Simulation summary

HSE06 on r²SCAN geometries predicts that an O atom (bonded to 2 In and 1 Ga; 3.91 Å from the defect) at interstitial H (charge +1; as a hydroxyl; nearest metals Ga at 2.4 Å, Ga at 2.7 Å, Ga at 2.7 Å, Ga at 3.4 Å and In at 3.5 Å) in amorphous In-Ga-Zn oxide (In:Ga:Zn = 2:3:1) (remark: such values missed their lab check; a learned potential made the glass) has a ¹⁷O C_Q of 4.80 MHz.
RPBE predicts that Cl impurity at the Σ9 (114)[1-10] symmetric tilt grain boundary in body-centered cubic W (one solute per 0.85 nm² of boundary area) (remark: only its sign in r2SCAN was checked against measurements) has a change in Griffith work of interfacial separation per solute atom (Rice-Wang, negative if embrittling), solute at the energetically preferred site on either fracture surface of -4.69 eV.
DFT (r2SCAN) gives an O atom (bonded to 1 Ga and 2 Zn; 2.46 Å from the defect) at an O vacancy holding one H (charge +1; as H on metal; the missing O was bonded to 2 Ga and 2 Zn; nearest metals Zn at 1.8 Å, Ga at 1.9 Å, Ga at 2.4 Å, Zn at 2.4 Å and Ga at 3.5 Å) in a-In–Ga–Zn–O with cation ratio In:Ga:Zn = 1:3:6 (remark: not checked against measurements; a learned potential made the glass; without the cell's charged background, about 0.2 eV higher per unit of positive charge; with the core hole its sign may differ) an initial-state oxygen 1s core-electron binding energy minus its mean value in the film without defects of -0.03 eV and an initial-state ΔBE(O 1s) vs. the same atom without the defect of 0.36 eV.
transition-state theory on PBEsol predicts that a Bi adatom on Rh(111) (remark: the same calculation in r2SCAN+rVV10 missed its lab check on barriers; only a scale, as the barrier is under 3 kT) has a Γ_hop per path in the easiest direction at 400 °C of 7.4e+10 s⁻¹.
binary-encounter-Bethe (BEB) theory on G0W0 levels//ωB97X-D3(BJ) predicts that gaseous B(SiCl3)Cl2 (name: dichloro(trichlorosilyl)borane) (remark: this method missed its lab check) has a maximum total ionisation cross section by electron impact of 20.9 Å².
hybrid DFT (HSE06) predicts that a Ge vacancy near the GeO2/Ge(001) interface (in Ge, 2.1 Å from interface 1, site coordinated by 4 Ge, EF at the Ge VBM, chemical potential referenced to Ge) (remark: one site in one model; the defect moves or rebonds away from this site; includes a wider rearrangement of the stack; not converged with the cell's size; not checked against measurements) has a defect formation energy in charge state 0 of 1.52 eV, a defect formation energy in charge state -1 of 1.78 eV and a defect formation energy in charge state -2 of 2.23 eV.
ωB97M-V/SMD//B3LYP-D4 with no outer waters gives the aqueous conversion of [Co(C2H5O7P2)(H2O)3] (octahedral, quintet, ligand bound by 1 alcohol O and 2 phosphoryl O, protonated at phosphoryl O ×2) to [Co(C2H5O7P2)(H2O)3] (octahedral, singlet, ligand bound by 1 alcohol O and 2 phosphoryl O, protonated at phosphoryl O ×2) (ligand, in any protonation state: 1-hydroxyethane-1,1-diphosphonate) (remark: not checked against measurements; a ligand is largely a radical, so the oxidation state is only formal) a standard Gibbs energy change at 25 °C of 8.8 kJ mol⁻¹.
rev-vdW-DF2 predicts that the reaction CH3N(C)CH2CNCH* → CH3N(C)CH2CNC* + H* on Co(0001) (remark: not checked against measurements) has an energy of reaction with all species adsorbed separately of -0.26 eV.
harmonic transition-state theory on r²SCAN+rVV10//rev-vdW-DF2 predicts that the reaction Al(CH3)3* → Al(CH3)2* + CH3* on Al-terminated γ-TiAl(110) precovered with 3.7 CH3CH(CH3)O per nm² (supercell area of 1.37 nm²) (remark: the same calculation in rev-vdW-DF2 missed its lab check on clean surfaces' barriers; the layer rearranges into a higher form than its reference, and a lower one may exist; the search may have missed a lower arrangement of the layer; the barrier may be far too high, as the top wasn't joined to the reactant; no saddle, as the path falls straight to the products; the slab's lower magnetic state isn't used) has a log10 of the reverse rate coefficient in s⁻¹ per surface site at 300 °C, for unit coverages of the reacting species of -0.7 and a base-10 logarithm of the reaction probability per incident gas molecule at 300 °C, if not blocked by the layer of -6.8.
LAK on r²SCAN geometries gives an In atom (bonded to 5 O; to 6 O without the defect; 3.69 Å from the defect) at interstitial H (charge -1; as H on metal; nearest metals In at 1.7 Å, In at 1.8 Å, In at 2.7 Å, Zn at 3.4 Å and Zn at 3.6 Å) in amorphous In-Zn mixed oxide with a molar In-to-Zn ratio of 5:1 (remark: such values missed their lab check, which had only other elements; a learned potential made the glass; usually not the lowest form at this charge) a ¹¹⁵In quadrupolar coupling constant C_Q of 301 MHz.
r²SCAN+rVV10 on r²SCAN geometries gives an extra Ir atom in hydrogenated amorphous carbon (a-C:H) with 36% H (charge +1, Fermi level at mid-gap, mean over cells' lowest sites) (remark: not checked against measurements; the glass is a bond-switching model; charge or spin leaves the guest in some cells) a formation energy in the Ir-rich limit (bulk Ir reference) of 3.19 eV and an insertion energy relative to an isolated Ir atom of -4.39 eV.
B2GP-PLYP-D3(BJ)//ωB97X-D3(BJ) predicts that the gas-phase ion-pair formation e⁻ + Hf(NMe2)3(OSiH3) → Hf(NMe2)3⁺ + SiH3O⁻ + e⁻ (remark: not checked against measurements) has a thermodynamic threshold energy at 0 K of 8.28 eV.